Computed values

| compound | symmetry | method | maximum long-time d-shell magnetic moment in the paramagnetic phase [μB] | max. d-shell μ_inst [μB] |
|---|---|---|---|---|
| CoNiFe6 | Cmmm | PBEsol+DMFT | 1.891 | 2.396 |